- cubic GaVCo₂ [Fm3̄m, no. 225], (110)-oriented surface, GaVCo2 termination above GaVCo2: r²SCAN surface energy σ 2.47 J/m²
- rhombohedral WSc₆O₁₂ [R3̄, no. 148], vacant W site: HSE E(+3/+4) - E_VBM 0.99 eV, E_CBM - E(+3/+4) 3.66 eV, E(-2/-1) - E_VBM 1.99 eV, E_CBM - E(-2/-1) 2.67 eV, E(-6/-2) - E_VBM 2.60 eV, E_CBM - E(-6/-2) 2.06 eV